DFT results

HSE06 hybrid DFT predicts that Ge substituting for In at the TiN(001)/InP(001) interface (1.43×10¹⁴/cm²) (remark: a nearly equal site gives another shift; an idealized interface; the same calculation in r2SCAN failed its lab check on Si and Ge) has an E_rel (In site, InP interior, main interface site = 0) of 0.47 eV, an energy with respect to the main interfacial site when substituting for indium in the fourth atomic layer of InP of 0.04 eV and a relative energy (In site in the 2nd atomic layer of InP vs. main interface site) of 0.00 eV.
HSE06 hybrid DFT predicts that the SiGe (110) (F-43m)/BeTe (110) (F-43m) heterointerface (remark: not checked against measurements) has a valence band offset E_v(SiGe) − E_v(BeTe) of 0.67 eV and a conduction band offset E_c(SiGe) − E_c(BeTe) of -0.68 eV.
r2SCAN+rVV10 with HSE06 band edges gives the RuAl (110)/β-YF3-type YF3 (001) interface an n-type barrier height of 4.16 eV.
r2SCAN+rVV10 predicts that HgCdTe2 (001) (P-4m2) [zincblende (100)] grown on Ba2SnO4 (001) (I4/mmm) has an ideal work of separation (W_sep) of 0.39 J/m², a shortest nearest-neighbour distance across the interface of 2.24 Å and an interface dipole barrier of 1.25 eV.
r2SCAN meta-GGA predicts that amorphous Y0.9Al0.1O1.5 on Si (remark: a learned potential made the glass; this method failed its lab check) has a dielectric layer mass density of 4.790 g/cc and a gate dielectric optical permittivity ε_opt of 3.676.
r2SCAN+rVV10 gives Pt2Si (100) (I4/mmm) grown on CuFeO2 (01-12) (R-3m) a shortest nearest-neighbour distance across the interface of 1.72 Å and an interface dipole barrier of 0.35 eV.
r2SCAN+rVV10 gives the TiC (100)/GeS monolayer contact (remark: the sheet didn't stay whole) a work per unit area to rigidly separate the interface of 1.316 J/m², an interfacial spacing of 2.439 Å, a work function Φ of the contact of 4.684 eV and a vacuum level change (sheet-covered minus bare surface) of 0.556 eV.
r2SCAN+rVV10 with HSE06 band edges predicts that the Rb2CaH4 (001) (I4/mmm)/DyNiSb (100) (F-43m) heterointerface (remark: 4f levels left out) has a valence band offset E_v(Rb2CaH4) − E_v(DyNiSb) of -3.85 eV and a conduction band offset E_c(Rb2CaH4) − E_c(DyNiSb) of 0.15 eV.
r2SCAN+rVV10 predicts that BaF2 (111) (Fm-3m) grown on Mo (111) (Im-3m) (remark: an idealized interface; this method failed its lab check) has a high-frequency (clamped-ion) inverse interface capacitance of -1.6 m²/F and an extra SiO₂-equivalent thickness with electronic screening only of -0.6 Å.
r2SCAN+rVV10 gives the Re (0001)/rhombohedral perovskite-type LaAlO3 (11−20) interface (remark: this method failed a lab check: a work of adhesion's change between two substrates) a separation work of 1.48 J/m², a work of adhesion (limited to the metal's work of cohesion) of 1.48 J/m² and a contact angle (CA) of 122 deg.
r2SCAN with HSE06's opening predicts that an a-SiO2/largely crystalline HfO2 stack with a dipole layer of 75% Ba/25% Sc oxide (remark: a learned potential made the glass) has a calculated electronic band gap of the slab model of 4.739 eV.
r2SCAN with HSE06's opening gives an a-SiO2/largely crystalline HfO2 stack with a dipole layer of 50% Al/50% In oxide (remark: a learned potential made the glass) a calculated electronic band gap of the slab model of 4.143 eV.
r2SCAN+rVV10 gives Nd2O2Se (01-11) (P-3m1) grown on Cu2CdSiS4 (010) (Pmn2_1) an ideal work of separation (W_sep) of 0.49 J/m², a shortest nearest-neighbour distance across the interface of 2.44 Å and an interface dipole barrier of -0.31 eV.
r2SCAN with HSE06 band edges gives TiSi on ZnO(0001) (remark: this method failed its lab check) an n-type barrier height of -0.88 eV and a p-type barrier height of 3.38 eV.
r2SCAN meta-GGA gives a GaN channel with an a-In0.7Lu0.3O0.91N0.39 dielectric (remark: a learned potential made the glass) a dielectric layer mass density of 7.467 g/cc and a gate dielectric optical permittivity ε_opt of 5.345.
r2SCAN+rVV10 gives AlInN2 (010) (Pmc2_1) [wurtzite (10-10)] grown on AlN (11-20) (P6_3mc) an ideal work of separation (W_sep) of 1.84 J/m², a shortest nearest-neighbour distance across the interface of 1.62 Å and an interface dipole barrier of 0.14 eV.
r2SCAN+rVV10 predicts that the Ta (110)/WS2 monolayer contact has a work per unit area to rigidly separate the interface of 1.647 J/m², an interfacial spacing of 2.408 Å, a work function Φ of the contact of 4.923 eV and a vacuum level change (sheet-covered minus bare surface) of -0.289 eV.
r2SCAN+rVV10 with HSE06 band edges gives I4/mmm In(101) on C2/c Ta2O5(100) (remark: this method failed a lab check: a barrier's change between two metals on one substrate) an n-type barrier height of 0.25 eV and a p-type barrier height of 4.44 eV.
r2SCAN+rVV10 predicts that NbN (10-10) (P-6m2) grown on PbS (100) (Fm-3m) (remark: this method failed a lab check: work of separation) has an ideal work of separation (W_sep) of 0.76 J/m².
r2SCAN+rVV10 predicts that the Rh (111)/In2O3 (0001) (corundum type) interface has an interfacial separation of 2.24 Å.
r2SCAN meta-GGA gives W3Cd on amorphous HfSiO4 (remark: a learned potential made the glass; this method failed a lab check: effective work function on HfO₂) an effective work function of 4.025 eV.
r2SCAN+rVV10 predicts that SrAl4O7 (001) (C2/c) grown on Mg2Si (110) (Fm-3m) has an ideal work of separation (W_sep) of 1.50 J/m², a shortest nearest-neighbour distance across the interface of 1.99 Å and an interface dipole barrier of -0.21 eV.
r2SCAN+rVV10 predicts that Zn (0001) (P6_3/mmc) grown on Rb2HgO2 (001) (I4/mmm) has a shortest nearest-neighbour distance across the interface of 3.49 Å and an interface dipole barrier of 1.26 eV.
r2SCAN+rVV10 gives Pnma Sr2Ge(001) on Pnma LaBO3(100) an ideal work of separation (W_sep) of 1.44 J/m², a shortest nearest-neighbour distance across the interface of 2.43 Å and an interface dipole barrier of -0.05 eV.